At the DD-r²SCAN level, interstitial O in alpha-quartz SiO2 in P3221 (in its lowest form at each charge) (remark: not checked against measurements) shows a relaxation volume in charge state -2 with the Fermi level at the valence band maximum of 28.5 Å³, a defect relaxation volume in charge state -2 at E$_{F}$ = E$_{CBM}$ of -12.8 Å³, a ∂E^f/∂ε$_{biax}$, (001) plane, tensile ε > 0, q = -2, E$_{F}$ = VBM of -184 meV/%, a lowest slope of formation energy vs. tensile strain among defect orientations, uniaxial stress along [100], charge -2, Fermi level at the valence band maximum of -89 meV/% and a max. dE_f/dε over orientations (uniaxial stress ∥ [100], tensile ε > 0, q = -2, E$_{F}$ = E$_{VBM}$) of -68 meV/%.